First-principles data

optB88-vdW//rev-vdW-DF2 run on NH2(a) → NH(a) + H(a) on the Co(0001) facet (remark: the same calculation in rev-vdW-DF2 missed its lab check) finished: activation energy (Ea) relative to the adsorbed reactant state = 0.76 eV
rev-vdW-DF2 run on CCHCHCHC* → CHCHC* + CHC* on Al-terminated Al3Ta(110) (remark: this method missed its lab check) finished: activation energy (Ea) relative to the adsorbed reactant state = 1.53 eV
optB88-vdW//rev-vdW-DF2 run on reaction Cu(dmap)2* → Cu(CH3N(CH3)CH2C(CH3)O)(dmap)* + H* on Al-terminated θ-CuAl2(001), dmap: 1-dimethylamino-2-propoxide (remark: the same calculation in rev-vdW-DF2 missed its lab check; the barrier may be too low, as DFT didn't follow the whole path) finished: activation energy (Ea) relative to the adsorbed reactant state = 1.26 eV, transition-state energy relative to the gas-phase reactant = -3.59 eV
rev-vdW-DF2 run on AlCl4* → AlCl3* + Cl* on the Al-terminated RuAl(100) surface (remark: this method missed its lab check) finished: activation energy (Ea) relative to the adsorbed reactant state = 0.22 eV
rev-vdW-DF2 run on the reaction Mo(C6H6)(CO)2* → Mo(CO)2* + C6H6* on Mo(110) (remark: this method missed its lab check; a much lower path may exist; DFT didn't follow the whole path) finished: activation energy (Ea) relative to the adsorbed reactant state = 2.27 eV
rev-vdW-DF2 run on dissociation of adsorbed CH3NCH into adsorbed CH3N and CH on the Si-terminated CoSi2(111) surface precovered with 13.5 silicon atoms per nm², A = 1.12 nm² (remark: this method missed its lab check on clean surfaces' barriers; the surface itself rearranges) finished: activation energy (Ea) relative to the adsorbed reactant state = 1.22 eV, activation energy of the reverse reaction from the separately adsorbed products = 2.02 eV, transition-state destabilisation relative to the clean surface, both energies referenced to the gas (positive = less stable) = -0.31 eV
r²SCAN+rVV10//rev-vdW-DF2 run on elementary step COH* + * → OH* + C* on Ir(211) (remark: the same calculation in rev-vdW-DF2 missed its lab check) finished: activation energy (Ea) relative to the adsorbed reactant state = 1.31 eV
rev-vdW-DF2 run on the reaction RhH* → Rh* + H* on Al/Rh-terminated RhAl(110) (remark: this method missed its lab check) finished: activation energy (Ea) relative to the adsorbed reactant state = 0.14 eV
RPBE//rev-vdW-DF2 run on reaction C2H4* → 2 CH2* on Si-terminated C49-TiSi2(021) (axes a < c < b) finished: activation energy (Ea) relative to the adsorbed reactant state = 0.96 eV, transition-state energy relative to the gas-phase reactant = 0.45 eV
r²SCAN+rVV10//rev-vdW-DF2 run on CH3CH2CH3* → CH3CH2CH2* + H* on the Si-terminated NiSi2(111) surface (remark: the same calculation in rev-vdW-DF2 missed its lab check) finished: activation energy (Ea) relative to the adsorbed reactant state = 1.52 eV, transition-state energy relative to the gas-phase reactant = 1.23 eV
rev-vdW-DF2 run on the reaction Mo(PF3)2* → Mo(PF3)* + PF3* on Si-terminated hexagonal MoSi2(10-11) (remark: this method missed its lab check; only an estimate, as no saddle converged) finished: activation energy (Ea) relative to the adsorbed reactant state = 1.36 eV
rev-vdW-DF2 run on HCHO(a) → CH2(a) + O(a) on the Rh(211) facet (remark: this method missed its lab check) finished: activation energy (Ea) relative to the adsorbed reactant state = 0.94 eV, transition-state energy relative to the gas-phase reactant = -0.50 eV
RPBE//rev-vdW-DF2 run on bond cleavage in CNH* yielding CN* + H* on ε-TaN(10-11) terminated by N atoms (remark: a much lower path may exist) finished: activation energy (Ea) relative to the adsorbed reactant state = 0.96 eV
r²SCAN+rVV10//rev-vdW-DF2 run on the reaction SiH2Cl* → SiH2* + Cl* on Ni/Si-terminated NiSi(111) (remark: the same calculation in rev-vdW-DF2 missed its lab check) finished: activation energy (Ea) relative to the adsorbed reactant state = 0.36 eV
RPBE//rev-vdW-DF2 run on CHCHCCHCHC(a) → CCHCHCCHC(a) + H(a) on the Ru(10-11) facet finished: activation energy (Ea) relative to the adsorbed reactant state = 0.48 eV
RPBE//rev-vdW-DF2 run on SiFI* → SiF* + I* on the Si-terminated TaSi2(10-12) surface finished: activation energy (Ea) relative to the adsorbed reactant state = 0.15 eV
r²SCAN+rVV10//rev-vdW-DF2 run on WO2Cl(a) → WO2(a) + Cl(a) on the W(110) facet (remark: the same calculation in rev-vdW-DF2 missed its lab check) finished: activation energy (Ea) relative to the adsorbed reactant state = 0.44 eV
RPBE//rev-vdW-DF2 run on CH2CH2I(a) → C2H4(a) + I(a) on the Ni(111) facet (remark: the saddle is mainly another motion than the bond's breaking) finished: activation energy (Ea) relative to the adsorbed reactant state = 0.24 eV
rev-vdW-DF2 run on Al(CH3)I2(ads) → Al(CH3)I(ads) + I(ads) on Al-terminated γ-TiAl(110) (remark: this method missed its lab check) finished: activation energy (Ea) relative to the adsorbed reactant state = 0.01 eV, transition-state energy relative to the gas-phase reactant = -1.89 eV
optB88-vdW//rev-vdW-DF2 run on reaction Ti(HN(CH3)2)(N(CH3)2)(NH2)* → Ti(N(CH3)2)(NH2)* + HN(CH3)2* on N/Ti-terminated TiN(100) (remark: the same calculation in rev-vdW-DF2 missed its lab check) finished: activation energy (Ea) relative to the adsorbed reactant state = 0.60 eV
optB88-vdW//rev-vdW-DF2 run on SiBr2Cl* → SiBr2* + Cl* on the Si-terminated Mo5Si3(110) surface (remark: the same calculation in rev-vdW-DF2 missed its lab check; further bonds break past the saddle) finished: activation energy (Ea) relative to the adsorbed reactant state = 0.25 eV
RPBE//rev-vdW-DF2 run on splitting of CHNC* into CH* + CN* on the mixed cobalt/silicon-terminated CoSi(100) surface finished: activation energy (Ea) relative to the adsorbed reactant state = 0.92 eV
rev-vdW-DF2 run on dissociative splitting of B2(ads) to 2 B(ads) over Si-terminated NbSi2 (10-12) (remark: this method missed its lab check; the surface itself rearranges; a lower path, on which other bonds change too, may exist) finished: activation energy (Ea) relative to the adsorbed reactant state = 0.90 eV
optB88-vdW//rev-vdW-DF2 run on SiF2I* ⟶ SiFI* + F* at the Ni-terminated (100) facet of δ-phase Ni2Si (lattice constants b < a < c) (remark: the same calculation in rev-vdW-DF2 missed its lab check; a bond is so stretched that an adsorbate may be little more than its pieces) finished: activation energy (Ea) relative to the adsorbed reactant state = 1.17 eV